First-principles data

Calculations on a Hf-for-Ca substitution (Hf_Ca) in Ca2CuO3 (Immm, orthorhombic) (1 out of 10) with r2SCAN yield a unit-cell parameter a of 3.202 angstrom, a b-axis lattice constant of 3.719 angstrom, a unit cell dimension c of 12.46 angstrom, an average nearest-neighbor distance at the 7-coordinate dopant site of 2.209 angstrom and a ΔV_atom/V_atom of -0.227 %.
With r2SCAN, we obtain for an Ag-for-Hg substitution (Ag_Hg) (site 3 of 5) in Hg5ZnTe6 (P3m1, trigonal) (1 out of 15) a unit-cell parameter a of 4.578 angstrom, a unit cell dimension c of 22.45 angstrom, an average nearest-neighbor distance at the 4-coordinate dopant site of 2.750 angstrom and a ΔV_atom/V_atom of -1.104 %.
Calculations on a Sb-for-Se substitution (Sb_Se) (3-fold site) in a sheet of ZrSe3 (Sb doping level: 16.7%) with r2SCAN yield a unit-cell parameter a of 3.699 angstrom, a b-axis lattice constant of 5.469 angstrom, a z_max − z_min of the atomic positions of 6.847 angstrom, an avg. dopant–NN distance of 2.626 angstrom and an areal strain based on area per atom of -2.397 %.
With HSE06, we obtain for HgZnSSe (Cm, monoclinic) a unit-cell parameter a of 15.08 angstrom, a b-axis lattice constant of 4.095 angstrom, a unit cell dimension c of 7.130 angstrom, a ρ_calc of 6.396 g/cc, an avg. NN distance rNN of 2.459 angstrom and an angle between the a and c axes of the conventional cell of 117.2 degrees.
With r2SCAN, we obtain for a Cu-for-Al substitution (Cu_Al) in NiAs-type AlAs (P6_3/mmc, hexagonal) (Cu doping level: 8.33%) a unit-cell parameter a of 3.763 angstrom, a unit cell dimension c of 5.859 angstrom, an average nearest-neighbor distance at the 6-coordinate dopant site of 2.608 angstrom and a ΔV_atom/V_atom of -0.609 %.
With r2SCAN, we obtain for FrAsSe3 (P2_1, monoclinic) a unit-cell parameter a of 5.047 angstrom, a b-axis lattice constant of 8.188 angstrom and a unit cell dimension c of 8.878 angstrom.
With r2SCAN, we obtain for a P-for-N substitution (P_N) in Sn2CN2O (Pccn, orthorhombic) (1 out of 16) a unit-cell parameter a of 5.501 angstrom, a b-axis lattice constant of 13.64 angstrom, a unit cell dimension c of 5.674 angstrom, an avg. dopant–NN distance of 1.664 angstrom and a ΔV_atom/V_atom of 3.700 %.
With r2SCAN, we obtain for Sr2AgSn5 (I4mm, tetragonal) a unit-cell parameter a of 6.654 angstrom and a unit cell dimension c of 10.78 angstrom.
Calculations on MnO (P4_2/mmc, tetragonal) with r2SCAN yield a unit-cell parameter a of 3.000 angstrom, a unit cell dimension c of 5.193 angstrom, a ρ_calc of 5.041 g/cc, an avg. NN distance rNN of 1.984 angstrom and an average distance between Mn and its 4 nearest neighbours of 1.984 angstrom. As measured, MnO (Fm-3m) has a density of 5.39 g/cm³ (single crystal, 298 K).
With r2SCAN, we obtain for a La-for-Sr substitution (La_Sr) (next to 4 In and 3 Sn) in Sr2InSn (P2_1/m, monoclinic) (1 out of 16) a unit-cell parameter a of 6.619 angstrom, a b-axis lattice constant of 4.661 angstrom, a unit cell dimension c of 9.630 angstrom, an average nearest-neighbor distance at the 7-coordinate dopant site of 3.453 angstrom and a ΔV_atom/V_atom of -0.580 %.
With r2SCAN, we obtain for an Al-for-Pt substitution (Al_Pt) in PtSi2 (Fm-3m, cubic) (1 out of 16) a unit-cell parameter a of 5.787 angstrom, an average nearest-neighbor distance at the 8-coordinate dopant site of 2.554 angstrom and a ΔV_atom/V_atom of 1.050 %.
With r2SCAN, we obtain for a Fe-for-Mo substitution (Fe_Mo) in TiMoCoAl (F-43m, cubic) (1 out of 8) a unit-cell parameter a of 6.114 angstrom, an average nearest-neighbor distance at the 8-coordinate dopant site of 2.592 angstrom and a ΔV_atom/V_atom of -1.110 %.